First-principles data

(110) Mg₄AgGa₅ surface (P4/mmm), 4.2 Å film; vdW-DF2 (remark: doubtful: it includes the strain energy of another functional's geometry); surface energy σ: 0.43 J m⁻²
(110) YScIn₂N₄ surface (P4mm), 11.7 Å film; r²SCAN+SOC (remark: doubtful: it includes the strain energy of another functional's geometry); surface energy σ: 0.96 J m⁻²
(101̄0) Zn₃SeTe₂ surface (P6₃mc), 10.9 Å film; PET-OMat-S (machine-learned potential); surface energy σ: 0.19 J m⁻²
(112̄0) NaSmTe₂ surface (R3̄m), 4.5 Å film; HSE06 (remark: doubtful: it includes the strain energy of another functional's geometry); surface energy σ: 0.44 J m⁻²
(110) Hf₂Pt₂AlSb surface (I4̄2d), 8.8 Å film; r²SCAN+D3(BJ); surface energy σ: 2.22 J m⁻²
CdSe (cadmium selenide) (Pmmn), (100) facet, 6.5 Å film; HSE06; surface energy σ: 0.30 J m⁻²
HfTi2MoN4 (P-3m1), (11-20) surface, 5.9 Å film; HSE06 (remark: doubtful: it includes the strain energy of another functional's geometry); surface energy σ: 2.02 J m⁻²
BaInGa2Ge (C2), (100) surface, 9.7 Å film; mBEEF (remark: doubtful: it includes the strain energy of another functional's geometry); surface energy σ: 0.46 J m⁻²
BaCu2Se2 (P-3m1), (11-20) surface, 8.3 Å film; HSE06; surface energy σ: 0.28 J m⁻²
(112̄0) SrLaCu₂As₂ surface (P3̄m1), 6.2 Å film; HSE06 (remark: doubtful: it includes the strain energy of another functional's geometry); surface energy σ: 1.04 J m⁻²
(101̄0) Hf₂RuAl₃ surface (P6₃/mmc), 4.5 Å film; SevenNet-0 (machine-learned potential); surface energy σ: 1.65 J m⁻²
(110) zircon-type cerium(IV) silicate surface, 9.9 Å film; r2SCAN; surface energy σ: 1.06 J m⁻²
Pd2AsTe (P21/c), (100) surface, 8.1 Å film; PBEsol; surface energy σ: 0.40 J m⁻²
(001) ZrPtSi₂ surface (Cmcm), 7.8 Å film; HSE06 (remark: doubtful: it includes the strain energy of another functional's geometry); surface energy σ: 1.68 J m⁻²
(100) ScFeSi surface (P4/nmm), 5.8 Å film; r2SCAN; surface energy σ: 2.19 J m⁻²
(100) CsTl₂NbTe₄ surface (I4̄2m), 12.3 Å film; HSE06; surface energy σ: 0.12 J m⁻²
(112̄0) InGa₂B₂Sb₅ surface (R3m), 4.1 Å film; LDA (remark: doubtful: it includes the strain energy of another functional's geometry); surface energy σ: 0.48 J m⁻²
(110) Co₂ZnSi surface (P4/mmm), 3.8 Å film; SevenNet-l3i5 (machine-learned potential); surface energy σ: 1.70 J m⁻²
(100) Ag₈Sb surface (I4/mmm), 8.7 Å film; r2SCAN; surface energy σ: 0.91 J m⁻²
(100) K₂CdSnS₄ surface (C2), 7.1 Å film; LDA (remark: doubtful: it includes the strain energy of another functional's geometry); surface energy σ: 0.34 J m⁻²
(112̄0) CsRbO surface (R3m), 10.3 Å film; r2SCAN; surface energy σ: 0.29 J m⁻²
(001) SrOsO₃ surface (C2/m), 4.1 Å film; MACE-MPA-0 (machine-learned potential); surface energy σ: 1.06 J m⁻²
Ca3CuN2O (P4/mmm), (110) surface, 9.8 Å film; PBEsol; surface energy σ: 0.70 J m⁻²
(112̄0) InGa₂BAs₄ surface (R3m), 3.9 Å film; HSE06 (remark: doubtful: it includes the strain energy of another functional's geometry); surface energy σ: 0.31 J m⁻²